{"formula": "Ba2LaTaO6", "sg": "P21/c", "case": "+2.4% biaxial strain in the (010) plane, other dimensions held", "xc": "HSE", "remark": "doubtful: two programs disagree under PBEsol", "E_strain [meV atom⁻¹]": 16.38}